{"compound": "α-cristobalite SiO2(101) with 4.9 single silanols per nm²", "system": "band of the O-C stretch of CH2 bonded to C and O (mixed with the C-C stretch of CH3 bonded to C; one mode per cell) at the reacting site after the step O-H* + SiMe3(OEt) → O-SiMe2(OEt)* + CH4, 1.6 nm² cell", "method": "DFT-PBEsol", "remark": "not checked against measurements; the product may have lower forms", "integrated IR absorption intensity per cell, polarised along the surface normal [km/mol]": 68}